First-principles data

orthorhombic YRhSi (space group No. 62), geometry optimized at the r²SCAN level, axis convention b < a < c / DFT (PBEsol) / ballistic-limit conductance per cross-sectional area, current crossing the (001) plane: 0.279 ×10¹⁵ S/m² / ballistic-limit conductance per cross-sectional area, current crossing the (100) plane: 0.306 ×10¹⁵ S/m² / ballistic-limit conductance per cross-sectional area, current crossing the (010) plane: 0.418 ×10¹⁵ S/m² / ballistic-limit conductance per cross-sectional area, current crossing the (110) plane: 0.397 ×10¹⁵ S/m² / ballistic-limit conductance per cross-sectional area, current crossing the (101) plane: 0.306 ×10¹⁵ S/m² / ballistic-limit conductance per cross-sectional area, current crossing the (011) plane: 0.409 ×10¹⁵ S/m²
orthorhombic Y₃ReB₇ (space group No. 63), structure optimized with r2SCAN, axes chosen so that b > c > a / hybrid DFT (HSE06) / ballistic-limit conductance per cross-sectional area, current crossing the (001) plane: 0.131 ×10¹⁵ S/m² / ballistic-limit conductance per cross-sectional area, current crossing the (100) plane: 0.255 ×10¹⁵ S/m² / ballistic-limit conductance per cross-sectional area, current crossing the (010) plane: 0.115 ×10¹⁵ S/m² / ballistic-limit conductance per cross-sectional area, current crossing the (110) plane: 0.250 ×10¹⁵ S/m² / ballistic-limit conductance per cross-sectional area, current crossing the (101) plane: 0.247 ×10¹⁵ S/m² / ballistic-limit conductance per cross-sectional area, current crossing the (011) plane: 0.132 ×10¹⁵ S/m²
orthorhombic SrNiGe₂ (space group No. 63), r2SCAN-relaxed structure, c < a < b / r2SCAN + spin-orbit coupling / ballistic-limit conductance per cross-sectional area, current crossing the (111) plane: 0.602 ×10¹⁵ S/m²
CsCl-type ScCu / LAK (remark: not checked against measurements) / ballistic-limit conductance per cross-sectional area, current crossing the (001) plane: 0.760 ×10¹⁵ S/m² / ballistic-limit conductance per cross-sectional area, current crossing the (110) plane: 0.854 ×10¹⁵ S/m² / ballistic-limit conductance per cross-sectional area, current crossing the (111) plane: 0.893 ×10¹⁵ S/m² / direction-averaged specific Sharvin conductance: 0.846 ×10¹⁵ S/m²
Pd3Te2 (space group Cmcm), r2SCAN structure, axes a < c < b / DFT (PBEsol) / ballistic-limit conductance per cross-sectional area, current crossing the (001) plane: 0.658 ×10¹⁵ S/m² / ballistic-limit conductance per cross-sectional area, current crossing the (100) plane: 0.624 ×10¹⁵ S/m² / ballistic-limit conductance per cross-sectional area, current crossing the (010) plane: 0.407 ×10¹⁵ S/m² / ballistic-limit conductance per cross-sectional area, current crossing the (110) plane: 0.608 ×10¹⁵ S/m² / ballistic-limit conductance per cross-sectional area, current crossing the (101) plane: 0.638 ×10¹⁵ S/m² / ballistic-limit conductance per cross-sectional area, current crossing the (011) plane: 0.625 ×10¹⁵ S/m²
tetragonal BaNi₂P₂ (space group No. 139), DFT-r2SCAN optimised crystal structure / hybrid DFT (HSE06) / ballistic-limit conductance per cross-sectional area, current crossing the (001) plane: 0.331 ×10¹⁵ S/m² / ballistic-limit conductance per cross-sectional area, current crossing the (100) plane: 0.798 ×10¹⁵ S/m² / ballistic-limit conductance per cross-sectional area, current crossing the (110) plane: 0.784 ×10¹⁵ S/m² / ballistic-limit conductance per cross-sectional area, current crossing the (101) plane: 0.775 ×10¹⁵ S/m² / ballistic-limit conductance per cross-sectional area, current crossing the (111) plane: 0.771 ×10¹⁵ S/m²
cubic LuPd₂Sn (space group No. 225), DFT-r2SCAN optimised crystal structure / LAK / ballistic-limit conductance per cross-sectional area, current crossing the (001) plane: 0.513 ×10¹⁵ S/m² / ballistic-limit conductance per cross-sectional area, current crossing the (110) plane: 0.545 ×10¹⁵ S/m² / ballistic-limit conductance per cross-sectional area, current crossing the (111) plane: 0.562 ×10¹⁵ S/m²
La3Pt4 (space group R-3), r2SCAN structure / LAK / ballistic-limit conductance per cross-sectional area, current crossing the (0001) plane: 0.310 ×10¹⁵ S/m² / ballistic-limit conductance per cross-sectional area, current crossing the (101̄0) plane: 0.218 ×10¹⁵ S/m² / ballistic-limit conductance per cross-sectional area, current crossing the (112̄0) plane: 0.216 ×10¹⁵ S/m² / ballistic-limit conductance per cross-sectional area, current crossing the (101̄1) plane: 0.293 ×10¹⁵ S/m²
YAu (space group Cmcm), r2SCAN structure, axes a < c < b / DFT (PBEsol) / ballistic-limit conductance per cross-sectional area, current crossing the (001) plane: 0.476 ×10¹⁵ S/m² / ballistic-limit conductance per cross-sectional area, current crossing the (100) plane: 0.467 ×10¹⁵ S/m² / ballistic-limit conductance per cross-sectional area, current crossing the (010) plane: 0.440 ×10¹⁵ S/m² / ballistic-limit conductance per cross-sectional area, current crossing the (110) plane: 0.488 ×10¹⁵ S/m² / ballistic-limit conductance per cross-sectional area, current crossing the (101) plane: 0.515 ×10¹⁵ S/m² / ballistic-limit conductance per cross-sectional area, current crossing the (011) plane: 0.466 ×10¹⁵ S/m²
polarite (Pd₂PbBi), geometry optimized at the r²SCAN level, axis convention b < a < c / r2SCAN + spin-orbit coupling / ballistic-limit conductance per cross-sectional area, current crossing the (111) plane: 0.341 ×10¹⁵ S/m²
cubic perovskite ScRh₃B, DFT-r2SCAN optimised crystal structure / DFT (r2SCAN) / ballistic-limit conductance per cross-sectional area, current crossing the (001) plane: 0.628 ×10¹⁵ S/m² / ballistic-limit conductance per cross-sectional area, current crossing the (110) plane: 0.587 ×10¹⁵ S/m² / ballistic-limit conductance per cross-sectional area, current crossing the (111) plane: 0.607 ×10¹⁵ S/m²
tetragonal YAu₂Si₂ (space group No. 139) / DFT (PBEsol) (remark: not checked against measurements) / ballistic-limit conductance per cross-sectional area, current crossing the (001) plane: 0.461 ×10¹⁵ S/m² / ballistic-limit conductance per cross-sectional area, current crossing the (100) plane: 0.436 ×10¹⁵ S/m² / ballistic-limit conductance per cross-sectional area, current crossing the (110) plane: 0.432 ×10¹⁵ S/m² / ballistic-limit conductance per cross-sectional area, current crossing the (101) plane: 0.450 ×10¹⁵ S/m² / ballistic-limit conductance per cross-sectional area, current crossing the (111) plane: 0.437 ×10¹⁵ S/m² / direction-averaged specific Sharvin conductance: 0.453 ×10¹⁵ S/m²
cubic La₄RuCd (space group No. 216), DFT-r2SCAN optimised crystal structure / DFT (PBEsol) / ballistic-limit conductance per cross-sectional area, current crossing the (001) plane: 0.177 ×10¹⁵ S/m² / ballistic-limit conductance per cross-sectional area, current crossing the (110) plane: 0.178 ×10¹⁵ S/m² / ballistic-limit conductance per cross-sectional area, current crossing the (111) plane: 0.178 ×10¹⁵ S/m²
tetragonal Pt₅TlAs (space group No. 123), DFT-r2SCAN optimised crystal structure / LAK / ballistic-limit conductance per cross-sectional area, current crossing the (001) plane: 0.217 ×10¹⁵ S/m² / ballistic-limit conductance per cross-sectional area, current crossing the (100) plane: 0.171 ×10¹⁵ S/m² / ballistic-limit conductance per cross-sectional area, current crossing the (110) plane: 0.184 ×10¹⁵ S/m² / ballistic-limit conductance per cross-sectional area, current crossing the (101) plane: 0.192 ×10¹⁵ S/m² / ballistic-limit conductance per cross-sectional area, current crossing the (111) plane: 0.192 ×10¹⁵ S/m²
L12 LaSn₃ (space group No. 221), DFT-r2SCAN optimised crystal structure / r2SCAN + spin-orbit coupling / ballistic-limit conductance per cross-sectional area, current crossing the (001) plane: 0.740 ×10¹⁵ S/m² / ballistic-limit conductance per cross-sectional area, current crossing the (110) plane: 0.722 ×10¹⁵ S/m² / ballistic-limit conductance per cross-sectional area, current crossing the (111) plane: 0.716 ×10¹⁵ S/m²
filled skutterudite BaOs₄Sb₁₂, DFT-r2SCAN optimised crystal structure / hybrid DFT (HSE06) / ballistic-limit conductance per cross-sectional area, current crossing the (001) plane: 0.186 ×10¹⁵ S/m² / ballistic-limit conductance per cross-sectional area, current crossing the (110) plane: 0.195 ×10¹⁵ S/m² / ballistic-limit conductance per cross-sectional area, current crossing the (111) plane: 0.197 ×10¹⁵ S/m²
MnP-type MoAs (space group No. 62), geometry optimized at the r²SCAN level, axis convention b < a < c / DFT (r2SCAN) / ballistic-limit conductance per cross-sectional area, current crossing the (001) plane: 0.311 ×10¹⁵ S/m² / ballistic-limit conductance per cross-sectional area, current crossing the (100) plane: 0.449 ×10¹⁵ S/m² / ballistic-limit conductance per cross-sectional area, current crossing the (010) plane: 0.411 ×10¹⁵ S/m² / ballistic-limit conductance per cross-sectional area, current crossing the (110) plane: 0.421 ×10¹⁵ S/m² / ballistic-limit conductance per cross-sectional area, current crossing the (101) plane: 0.392 ×10¹⁵ S/m² / ballistic-limit conductance per cross-sectional area, current crossing the (011) plane: 0.396 ×10¹⁵ S/m²
orthorhombic Re₃B (space group No. 63) / hybrid DFT (HSE06) (remark: not checked against measurements; the lattice has imaginary phonons at 295 K in one or more functionals) / ballistic-limit conductance per cross-sectional area, current crossing the (111) plane: 0.899 ×10¹⁵ S/m² / direction-averaged specific Sharvin conductance: 0.793 ×10¹⁵ S/m²
hexagonal Zr₅Sb₃As (space group No. 193), DFT-r2SCAN optimised crystal structure / DFT (r2SCAN) / ballistic-limit conductance per cross-sectional area, current crossing the (0001) plane: 0.498 ×10¹⁵ S/m² / ballistic-limit conductance per cross-sectional area, current crossing the (101̄0) plane: 0.364 ×10¹⁵ S/m² / ballistic-limit conductance per cross-sectional area, current crossing the (112̄0) plane: 0.368 ×10¹⁵ S/m² / ballistic-limit conductance per cross-sectional area, current crossing the (101̄1) plane: 0.462 ×10¹⁵ S/m²
Mo3Pd2N (space group P4132), r2SCAN structure / LAK / ballistic-limit conductance per cross-sectional area, current crossing the (001) plane: 0.147 ×10¹⁵ S/m² / ballistic-limit conductance per cross-sectional area, current crossing the (110) plane: 0.136 ×10¹⁵ S/m² / ballistic-limit conductance per cross-sectional area, current crossing the (111) plane: 0.141 ×10¹⁵ S/m²
hexagonal LaZn₅ (space group No. 191), DFT-r2SCAN optimised crystal structure / DFT (r2SCAN) / ballistic-limit conductance per cross-sectional area, current crossing the (0001) plane: 0.479 ×10¹⁵ S/m² / ballistic-limit conductance per cross-sectional area, current crossing the (101̄0) plane: 0.381 ×10¹⁵ S/m² / ballistic-limit conductance per cross-sectional area, current crossing the (112̄0) plane: 0.390 ×10¹⁵ S/m² / ballistic-limit conductance per cross-sectional area, current crossing the (101̄1) plane: 0.474 ×10¹⁵ S/m²
orthorhombic La₃Os (space group No. 62), r2SCAN-relaxed structure, c < a < b / DFT (r2SCAN) / ballistic-limit conductance per cross-sectional area, current crossing the (001) plane: 0.197 ×10¹⁵ S/m² / ballistic-limit conductance per cross-sectional area, current crossing the (100) plane: 0.213 ×10¹⁵ S/m² / ballistic-limit conductance per cross-sectional area, current crossing the (010) plane: 0.245 ×10¹⁵ S/m² / ballistic-limit conductance per cross-sectional area, current crossing the (110) plane: 0.230 ×10¹⁵ S/m² / ballistic-limit conductance per cross-sectional area, current crossing the (101) plane: 0.211 ×10¹⁵ S/m² / ballistic-limit conductance per cross-sectional area, current crossing the (011) plane: 0.224 ×10¹⁵ S/m²
hexagonal LiB (space group No. 194) / TASK (remark: not checked against measurements; the lattice has imaginary phonons at 295 K in one or more functionals) / ballistic-limit conductance per cross-sectional area, current crossing the (0001) plane: 0.796 ×10¹⁵ S/m² / ballistic-limit conductance per cross-sectional area, current crossing the (101̄0) plane: 0.191 ×10¹⁵ S/m² / ballistic-limit conductance per cross-sectional area, current crossing the (112̄0) plane: 0.195 ×10¹⁵ S/m² / ballistic-limit conductance per cross-sectional area, current crossing the (101̄1) plane: 0.599 ×10¹⁵ S/m² / direction-averaged specific Sharvin conductance: 0.438 ×10¹⁵ S/m²
CsCl-type MgRh (space group Pm-3m), r2SCAN structure / LAK / ballistic-limit conductance per cross-sectional area, current crossing the (001) plane: 0.960 ×10¹⁵ S/m² / ballistic-limit conductance per cross-sectional area, current crossing the (110) plane: 0.965 ×10¹⁵ S/m² / ballistic-limit conductance per cross-sectional area, current crossing the (111) plane: 0.997 ×10¹⁵ S/m²
tetragonal Sc₂BC₂ (space group No. 139), DFT-r2SCAN optimised crystal structure / DFT (r2SCAN) / ballistic-limit conductance per cross-sectional area, current crossing the (001) plane: 0.594 ×10¹⁵ S/m² / ballistic-limit conductance per cross-sectional area, current crossing the (100) plane: 0.372 ×10¹⁵ S/m² / ballistic-limit conductance per cross-sectional area, current crossing the (110) plane: 0.394 ×10¹⁵ S/m² / ballistic-limit conductance per cross-sectional area, current crossing the (101) plane: 0.417 ×10¹⁵ S/m² / ballistic-limit conductance per cross-sectional area, current crossing the (111) plane: 0.422 ×10¹⁵ S/m²
hexagonal HfBe₅ (space group No. 191), DFT-r2SCAN optimised crystal structure / r2SCAN + spin-orbit coupling / ballistic-limit conductance per cross-sectional area, current crossing the (0001) plane: 0.349 ×10¹⁵ S/m² / ballistic-limit conductance per cross-sectional area, current crossing the (101̄0) plane: 0.423 ×10¹⁵ S/m² / ballistic-limit conductance per cross-sectional area, current crossing the (112̄0) plane: 0.420 ×10¹⁵ S/m² / ballistic-limit conductance per cross-sectional area, current crossing the (101̄1) plane: 0.397 ×10¹⁵ S/m²
CaPd2P2 (space group I4/mmm) / DFT (r2SCAN) (remark: not checked against measurements) / ballistic-limit conductance per cross-sectional area, current crossing the (001) plane: 0.661 ×10¹⁵ S/m² / ballistic-limit conductance per cross-sectional area, current crossing the (100) plane: 0.486 ×10¹⁵ S/m² / ballistic-limit conductance per cross-sectional area, current crossing the (110) plane: 0.501 ×10¹⁵ S/m² / ballistic-limit conductance per cross-sectional area, current crossing the (101) plane: 0.534 ×10¹⁵ S/m² / ballistic-limit conductance per cross-sectional area, current crossing the (111) plane: 0.515 ×10¹⁵ S/m² / direction-averaged specific Sharvin conductance: 0.567 ×10¹⁵ S/m²
cubic Ca₃Ni₄Ga₄ (space group No. 217), DFT-r2SCAN optimised crystal structure / LAK / ballistic-limit conductance per cross-sectional area, current crossing the (001) plane: 0.313 ×10¹⁵ S/m² / ballistic-limit conductance per cross-sectional area, current crossing the (110) plane: 0.335 ×10¹⁵ S/m² / ballistic-limit conductance per cross-sectional area, current crossing the (111) plane: 0.350 ×10¹⁵ S/m²
orthorhombic Li₂Rh₃B₂ (space group No. 55), r2SCAN-relaxed structure, c < a < b / DFT (PBEsol) / ballistic-limit conductance per cross-sectional area, current crossing the (001) plane: 0.389 ×10¹⁵ S/m² / ballistic-limit conductance per cross-sectional area, current crossing the (100) plane: 0.326 ×10¹⁵ S/m² / ballistic-limit conductance per cross-sectional area, current crossing the (010) plane: 0.288 ×10¹⁵ S/m² / ballistic-limit conductance per cross-sectional area, current crossing the (110) plane: 0.312 ×10¹⁵ S/m² / ballistic-limit conductance per cross-sectional area, current crossing the (101) plane: 0.369 ×10¹⁵ S/m² / ballistic-limit conductance per cross-sectional area, current crossing the (011) plane: 0.376 ×10¹⁵ S/m²
hexagonal LuOs₃B₂ (space group No. 191), DFT-r2SCAN optimised crystal structure / r2SCAN + spin-orbit coupling / ballistic-limit conductance per cross-sectional area, current crossing the (0001) plane: 0.549 ×10¹⁵ S/m² / ballistic-limit conductance per cross-sectional area, current crossing the (101̄0) plane: 0.466 ×10¹⁵ S/m² / ballistic-limit conductance per cross-sectional area, current crossing the (112̄0) plane: 0.464 ×10¹⁵ S/m² / ballistic-limit conductance per cross-sectional area, current crossing the (101̄1) plane: 0.525 ×10¹⁵ S/m²
hexagonal LuAgPb (space group No. 189), DFT-r2SCAN optimised crystal structure / r2SCAN + spin-orbit coupling / ballistic-limit conductance per cross-sectional area, current crossing the (0001) plane: 0.0972 ×10¹⁵ S/m² / ballistic-limit conductance per cross-sectional area, current crossing the (101̄0) plane: 0.0604 ×10¹⁵ S/m² / ballistic-limit conductance per cross-sectional area, current crossing the (112̄0) plane: 0.0592 ×10¹⁵ S/m² / ballistic-limit conductance per cross-sectional area, current crossing the (101̄1) plane: 0.0903 ×10¹⁵ S/m²
Ta5Sb4 (space group I4/m), r2SCAN structure / r2SCAN + spin-orbit coupling / ballistic-limit conductance per cross-sectional area, current crossing the (001) plane: 0.287 ×10¹⁵ S/m² / ballistic-limit conductance per cross-sectional area, current crossing the (100) plane: 0.228 ×10¹⁵ S/m² / ballistic-limit conductance per cross-sectional area, current crossing the (110) plane: 0.214 ×10¹⁵ S/m² / ballistic-limit conductance per cross-sectional area, current crossing the (101) plane: 0.281 ×10¹⁵ S/m² / ballistic-limit conductance per cross-sectional area, current crossing the (111) plane: 0.275 ×10¹⁵ S/m²